Calculated properties

When intermetallic MnNi3Be4 (space group I4/mmm, No. 139) is calculated with r2SCAN+rVV10, the mean atomic volume is 9.0 Å³ per atom.

When intermetallic Ti2IrAu (space group Fm-3m, No. 225) is calculated with r2SCAN, the mean atomic volume is 16.0 Å³ per atom.